Simulation summary

[r2SCAN] GdAgSb2 (gadolinium silver antimonide) (No. 129): volume = 24.9 Å³/atom
[Boltzmann equation in r2SCAN] ZnIn3AsSe4 (No. 1): share of the lattice thermal conductivity that is tunnelling between modes in r2SCAN at 300 K = 1.29 %, ratio of the best direction's lattice thermal conductivity to the worst's at 300 K by the Boltzmann equation in r2SCAN = 1.24, lattice thermal conductivity in its worst direction at 300 K by the Boltzmann equation in r2SCAN = 4.69 W/(m K), mean width of the phonons, as a share of their frequency, in r2SCAN at 300 K = 1.0 %, mean lattice thermal conductivity at 300 K by the Boltzmann equation in r2SCAN = 5.26 W/(m K)
[r2SCAN+rVV10] In5Se8 (F-43m), (100) surface: ionization potential = 5.89 eV
[isotropic Eliashberg theory in r2SCAN] YMoB3 (yttrium molybdenum boride) (No. 11): superconducting temperature by isotropic Eliashberg theory in r2SCAN, with any correction for spin-orbit coupling = 0.0 K
[r2SCAN] HfCrB4 (hafnium chromium boride) (No. 65): formation energy = -0.70 eV/atom
[AMSET without the carriers' screening of phonons (r2SCAN's bands fitted to HSE06's, with spin-orbit coupling)] chalcopyrite CdSnP2 (I-42d): mobility of holes at 900 K by AMSET = 39 cm²/(V s), peak power factor with holes at 900 K by AMSET = 52.3 μW/(cm K²), Seebeck coefficient with 10¹⁹ holes per cm³ at 900 K by AMSET = 469 μV/K, peak figure of merit with holes at 900 K for an assumed lattice = 1.72, mobility of holes at 900 K by AMSET along the second-best axis = 38 cm²/(V s), rate at which polar phonons scatter holes in the pure crystal at 900 K = 75.2 per ps
[r2SCAN+rVV10] BiSbTe3 (No. 160): formation energy = -0.20 eV/atom
[r2SCAN+U] Sr7Mn4O13 (strontium manganese oxide) (No. 14): largest atomic moment = 3.10 μB, magnetisation = 0.00 T, lead of parallel spins over the best other order = -106 meV per magnetic atom
[a learned potential, quasi-harmonic to first order, on a structure that the potential relaxed and DFT didn't] Nb2C (niobium carbide) (No. 164): mean linear thermal expansion at 300 K by a learned potential = 4.5 10⁻⁶/K, mean linear thermal expansion from 300 to 1000 K by a learned potential = 5.2 10⁻⁶/K, mean Grüneisen parameter at 300 K by a learned potential = 1.37, thermal pressure coefficient at 300 K by a learned potential = 3.17 MPa/K, thermal expansion along a at 300 K by a learned potential = 4.8 10⁻⁶/K, thermal expansion along b at 300 K by a learned potential = 4.8 10⁻⁶/K [measured: Nb2C (phase not stated): linear thermal expansion coefficient 8.7 10⁻⁶/K, linear thermal expansion coefficient 7 10⁻⁶/K (285 to 463 K)]
[r2SCAN] La2Cu2Tl intermetallic (No. 65): magnetic moment = 0.00 μB/atom
[r2SCAN] Ca2Sn3O8 (calcium tin oxide) (No. 186): shear modulus = 38 GPa, Young's modulus = 103 GPa
[r2SCAN] half-Heusler NbFeSb: lattice thermal conductivity in its best direction at 300 K by the Boltzmann equation in r2SCAN = 30.50 W/(m K)